compound & symmetry & functional & E$_{f}$ [eV per atom] & experiment \\
\hline
LaPtAl$_{2}$ & Cmcm & r²SCAN & -1.0 & - \\
tetragonal UFe2Si2 & I4/mmm & r²SCAN & -0.4 & - \\
NaRu2P2 & I4/mmm & r²SCAN+rVV10 & -0.7 & - \\
Zr2Si2AsTe & I4/mmm & r²SCAN & -0.9 & - \\
TlPb$_{2}$O$_{2}$Cl$_{3}$ & C2/m & r²SCAN+rVV10 & -1.2 & - \\
Be$_{9}$H$_{4}$O$_{7}$ & I$\bar{4}$m2 & r²SCAN+rVV10 & -2.1 & - \\
Mg$_{2}$ZnCl$_{6}$ & P$\bar{3}$1m & r²SCAN & -1.9 & - \\
La$_{2}$N & R$\bar{3}$m & r²SCAN & -1.0 & - \\
In2Re3Se6 & C2/c & r²SCAN & -0.4 & - \\
HfPt$_{2}$ & Pnma & r²SCAN & -1.1 & - \\
LiPbF$_{3}$ & Pm$\bar{3}$m & r²SCAN & -2.8 & - \\
NaGaH$_{2}$ & P3$_{1}$21 & r²SCAN & -0.2 & - \\
LuU$_{2}$Zr$_{2}$C$_{5}$ & R$\bar{3}$m & r²SCAN & -0.6 & - \\
Ni$_{4}$AuIn & F$\bar{4}$3m & GGA-PBE & 0.0 & - \\
chalcopyrite AgInTe$_{2}$ & - & r²SCAN+rVV10 & -0.3 & formation enthalpy -123 kJ/mol, or -0.3187 eV/atom \\
KNa$_{2}$TaTe$_{4}$ & I$\bar{4}$2m & r²SCAN+rVV10 & -0.8 & - \\
Nb3NiSi3 & C2/m & r²SCAN & -0.7 & - \\
Pt3AgB & P3m1 & GGA-PBE & -0.1 & - \\
Mg3(BO3)2 & Pnnm & r²SCAN & -2.9 & - \\
Ba(OH)$_{2}$ & C2 & r²SCAN+rVV10 & -1.9 & Ba(OH)2 (phase not stated): formation enthalpy -945 kJ/mol (298 K) \\
DyPaO4 & R-3m & r²SCAN & -4.0 & - \\
ZrGeTe$_{3}$ & R3m & r²SCAN+rVV10 & -0.6 & - \\
Na$_{2}$PdCl$_{6}$ & P$\bar{3}$1m & vdW-DF-cx & -1.2 & - \\
YBi$_{2}$ReO$_{8}$ & P$\bar{1}$ & r²SCAN & -2.1 & - \\